Calculated properties

Formula & Space group & System & Functional & Result \\
\hline
PtP2S6 & C2, monoclinic & P-site vacancy, under the most favorable growth conditions for the defect & r2SCAN+rVV10 with HSE06 band edges & formation energy (charge +1, Fermi level at VBM) 1.31 eV; formation energy (charge 0, Fermi level at VBM) 1.30 eV \\
monoclinic HfO2 & P21/c & S on O's site next to Sr on Hf's site & r2SCAN & metastable (+3/+2) CTL above the VBM 0.40 eV; metastable (+2/+1) CTL above the VBM 1.64 eV; metastable (+1/0) CTL above the VBM 0.91 eV; metastable (0/-1) CTL above the VBM 2.09 eV; metastable (-1/-2) CTL above the VBM 1.56 eV \\
Ni2YbGe2 & I4/mmm, tetragonal & (1 0 3) slab, Ni termination above Ge & r2SCAN & work function Φ 4.19 eV \\
A-type lanthana & - & Ge replacing La & PBE0 & (+1/-1) CTL above the VBM 3.78 eV; (-1/-3) CTL above the VBM 4.89 eV \\